{"compound": "(101)-oriented alpha-cristobalite SiO2 with a silanol number of 4.9 OH/nm2 (all single silanols)", "system": "reaction O-Sn(OMe)3* + H2O → O-Sn(OH)(OMe)2* + MeOH (co-reactant's ligand exchange; following O-H* + Sn(OMe)4 → O-Sn(OMe)3* + MeOH; the grafted Sn is bonded to one O and one OH of the surface), 1.63 nm² cell", "method": "RPBE//r²SCAN+rVV10", "remark": "not checked against measurements", "adsorption energy E_ads of the reactant (negative = exothermic) [eV]": -0.33, "net energy change from isolated reactants to isolated products [eV]": 0.07, "reaction energy from separated reactants to separated products at the most favorable site found [eV]": -0.23, "net energy change for adsorption plus surface reaction, starting from separated reactants and excluding product desorption [eV]": -0.20, "ΔE_des (gaseous product) [eV]": 0.27}